* TaNbW4Mo2 (P-4m2), neutral V_Ta center, vs. pure elements, 32 atoms/cell: DFT-PBEsol ΔEf 4.58 eV